Calculated properties

## CaZrHf2O7 (calcium zirconium hafnium oxide) (space group C2), biaxially strained by +2% in the (001) plane
PBEsol results
lowest zone-center optical phonon frequency (negative if imaginary): 57.72 cm^-1

## AuCu I
AM05 results
lowest zone-center optical phonon frequency (negative if imaginary): 143.2 cm^-1

## Co3Si (cobalt silicide) (space group P6_3/mmc), biaxially strained by +3% in the (10-10) plane
PBEsol results
lowest zone-center optical phonon frequency (negative if imaginary): 10.36 cm^-1

## Mg2PtO4 (magnesium platinum oxide) (space group Cmmm)
PBEsol results
lowest zone-center optical phonon frequency (negative if imaginary): 153.5 cm^-1
mean electronic dielectric constant ε∞: 4.338
κl,avg (300 K): 24.54 W/m·K
isotropic average of the lattice thermal conductivity tensor at 300 K in the absence of isotopic disorder: 25.11 W/m·K
direction-averaged n(0): 2.083

## ZrTi2B6 (zirconium titanium boride) (space group R-3m), using the Ti2GaB6 cell parameters
PBEsol results
lowest zone-center optical phonon frequency (negative if imaginary): 304.3 cm^-1

## BSi2As (space group I-42d), under 4.5 GPa
LDA results
lowest zone-center optical phonon frequency (negative if imaginary): 143.2 cm^-1

## Ta4RhAu3 (space group I4/mmm)
HSE06 results
lowest zone-center optical phonon frequency (negative if imaginary): 46.21 cm^-1

## InAl2N3 (indium aluminum nitride) (space group P3m1), biaxially strained by +2.25% in the (10-10) plane
r2SCAN results
lowest zone-center optical phonon frequency (negative if imaginary): 62.56 cm^-1